Calculated properties

[DFT (PBEsol)] La5ScAs6 (C2/m): mean atomic volume = 27 Å³ per atom
[MACE-MPA-0 (machine-learned potential)] Ba₄TiRuO₈ (Cmmm): mean atomic volume = 16 Å³ per atom